DFT results

- α-cristobalite SiO2(101) slab bearing 4.9 single silanols (≡Si-OH) per square nanometer of surface, band of the bend of OH bonded to Si (the lower in wavenumber of 2 such; one mode per cell) at the reacting site after the step O-Ru(C5H5)* + H2O + H2O → O-Ru(OH)* + CpH + H2O (earlier: RuCp2 binds at O-H and loses Cp as CpH), supercell cross-section 1.6 nm²: rev-vdW-DF2 (remark: not checked against measurements; the product may have lower forms) IR intensity per cell from the dynamic dipole normal to the surface 13 km/mol